Simulation summary

At the DFT (PBEsol) level, tetragonal Ge₃Ru₄V in No. 139 shows a net magnetic moment of 0.10 μB per atom. According to optB88-vdW, μ-Co₇Mo₆ has a net magnetic moment of 0.16 μB per atom. According to r2SCAN meta-GGA, cubic Co₄InU in No. 216 (remark: doubtful) has a net magnetic moment of 0.52 μB per atom. According to vdW-DF-cx+U, monoclinic BaCoO₈SSe in No. 8 (spin-parallel state) has a net magnetic moment of 0.25 μB per atom. At the DFT-LDA level, trigonal Ba₃Fe₂Se₉Sr in No. 156 (P = 3 GPa) (remark: not the ground state) shows a net magnetic moment of 0.01 μB per atom. At the HSE06 hybrid DFT level, rhombohedral F₆FeNi in No. 148 (remark: doubtful: the cells may be in different spin or electronic states, so their differences needn't come from the stated change) shows a net magnetic moment of 0.75 μB per atom. At the HSE06 hybrid DFT level, BaVCoP2 in I-4m2 (remark: doubtful) shows a net magnetic moment of 0.00 μB per atom. According to LDA (VWN), cubic Ga₄Mn in No. 229 (remark: not the ground state) has a net magnetic moment of 0.09 μB per atom. At the r2SCAN+SOC level, tetragonal C₂Cr₂N₃Zr₃ in No. 107 shows a net magnetic moment of 0.57 μB per atom. According to mBEEF, rhombohedral Ge₂MnTe₄ in No. 166 has a net magnetic moment of 0.50 μB per atom. According to DFT (PBEsol), tetragonal Ni₂Pt₅ in No. 139 (uniaxial [110] strain of +0.5%) has a net magnetic moment of 0.22 μB per atom. According to N12, monoclinic Co₂Fe₃Mn₂ in No. 8 (shear strain of +5.4% between the [010] and [001] directions) has a net magnetic moment of 1.67 μB per atom. At the WC level, NbFe4Rh in F-43m (spins tetrahedral) shows a net magnetic moment of 0.00 μB per atom. According to WC, monoclinic FeNiPdV in No. 10 has a net magnetic moment of 0.60 μB per atom. At the DFT (PBEsol) level, tetragonal As₃MnPd₄Y₂ in No. 115 shows a net magnetic moment of 0.44 μB per atom. According to OFR2, MnIr3 in Pm-3m has a net magnetic moment of 0.54 μB per atom.